- CuAl2Br8 (copper aluminum bromide) (space group C2/m, monoclinic): r²SCAN+U+rVV10 convex hull distance ΔE_hull 12 meV atom⁻¹, crystallographic density Dx 3.77 g/cc
- Sr4SbBr5 (space group Immm, orthorhombic): r²SCAN+rVV10 shifted to the HSE06 gap na(589 nm) 2.62, refractive index nb at 589 nm 2.13, refractive index n in the crystallographic c direction at λ = 589 nm 2.15
- BaCaOsO6 (barium calcium osmium oxide) (space group P312, trigonal): r2SCAN Eg (r2SCAN, no SOC) 1.55 eV
- BiAsSe3 (space group P21/m): r²SCAN+rVV10 average Bader charge of Bi 1.13 e, average Bader charge of As 0.62 e, average Bader charge of Se -0.58 e
- La-Au-Zn-Al compound LaAuZnAl2 (space group I-4m2, tetragonal): r2SCAN CIE L* 79, redness (a*) -1, colour coordinate b* -1, CIELAB chroma C* 1
- Li-Ag-Sn compound Li17Ag3Sn6 (space group P31m, trigonal): r2SCAN density of states at the Fermi energy including spin-orbit interaction 0.25 per eV per atom
- RbLiCrO4 (rubidium lithium chromium oxide) (space group P31c, trigonal): HSE06 calculated bandgap 4.43 eV
- NbS2Br2 (space group C2/m, monoclinic): r²SCAN+rVV10 hole DOS mass mdh 4.8 m₀, Nv at 300 K 2.7e+20 per cm³, E(VB) − E(VB−1) 0.73 eV
- Np-Pd-Au compound NpPd2Au3 (space group Imm2, orthorhombic): r2SCAN Np 6d projected DOS at the Fermi level (states/eV per Np atom) 0.19, Np 5f projected DOS at the Fermi level (states/eV per Np atom) 0.17, Pd 4d projected DOS at the Fermi level (states/eV per Pd atom) 0.11, Au 5d projected DOS at the Fermi level (states/eV per Au atom) 0.037
- RbLiGa2Br8 (rubidium lithium gallium bromide) (space group R-3, rhombohedral): r²SCAN+rVV10 calculated bandgap 4.07 eV
- CeHICl (space group P63mc): r²SCAN+rVV10 nearest-neighbour Ce–H distance 2.35 Å, nearest-neighbour Ce–Cl distance 2.90 Å, nearest-neighbour H–I distance 3.19 Å
- HfCuGe2 (space group P4/nmm): r2SCAN Fermi-level density of states 0.36 per eV per atom
- Fe4Rh5Pd2 (space group C2/m): r2SCAN resistivity × MFP, worst axis 14.8 ×10⁻¹⁶ Ω m², spin polarization P of the electric current 62 %
- Ce-Mg-Rh compound CeMg2Rh3 (space group P-3m1, trigonal): r2SCAN average Bader charge of Ce 1.25 e, average Bader charge of Mg 1.57 e, average Bader charge of Rh -1.46 e
- C36H44 (space group P-1): r²SCAN+rVV10 calculated bandgap 2.46 eV
- Ni3Ir2Zn2 (space group C2/m): r2SCAN second-order elastic constant C11 304 GPa, second-order elastic constant C12 155 GPa, second-order elastic constant C13 125 GPa, second-order elastic constant C22 277 GPa, second-order elastic constant C23 179 GPa, second-order elastic constant C33 328 GPa